low-cristobalite SiO2(101) (single-silanol coverage: 4.9 nm⁻²), band of the Si-O stretch of OH bonded to Hf and Si (one mode per cell) at the reacting site after the step O-HfCl(OH)2* + H2O → O-Hf(OH)3* + HCl (earlier: HfCl4 binds at O-H and loses Cl as HCl, then H2O replaces the grafted group's Cl with OH, releasing HCl (twice)), in-plane cell area of 1.6 nm² by rev-vdW-DF2 (remark: such values missed their lab check in r2SCAN+rVV10; the product may have lower forms) → harmonic wavenumber 819 1/cm